Computed values

compound; symmetry; method; remark; maximum zone-center phonon frequency (no LO-TO splitting) [cm-1]
hexagonal Mg₂O₅Sc₂; #194; rigid-ion Morse (force field); without LO-TO splitting; 927